Crystal & Symmetry & Case & Functional & Remark & Result \\
\hline
MoPdSe$_4$ & #14 & - & DFT-LDA & - & density of states within about 0.4 eV of the Fermi level 0.600 states/eV per atom \\
TiPt$_4$S$_3$Se$_7$ & #156 & - & N12 & doubtful: the average over energy may be far from the value at the Fermi level itself, and can even change the other way & density of states within about 0.4 eV of the Fermi level 0.255 states/eV per atom \\
(100) Hf$_2$AlSi$_2$ surface & #71 & 5.7 Å thick layer & GGA-PBEsol & - & density of states within about 0.2 eV of the Fermi level 0.882 states/eV per atom \\
(11$\bar{2}$0) CaAg$_2$S$_2$ surface & #164 & 10.3 Å thick layer & TM & - & calculated band gap 1.02 eV \\
Zr8Ni15PdSb8 & P3m1 & - & GGA-PBEsol & - & density of states within about 0.4 eV of the Fermi level 0.612 states/eV per atom \\
(101) Y$_5$Sc$_4$In$_4$ surface & #87 & 8.8 Å thick layer & HSE06 hybrid DFT & doubtful: it includes the strain energy of another functional's geometry & surface energy 1.26 J/m² \\
ZrTi6Ge4 & C2/m & - & N12 & - & density of states within about 0.4 eV of the Fermi level 1.020 states/eV per atom \\
La$_3$Rh$_2$In$_3$ & #157 & Hg substituting for In (Hg$_\text{In}$), 1/9 substitution & BEEF-vdW & - & density of states within about 0.4 eV of the Fermi level 0.753 states/eV per atom \\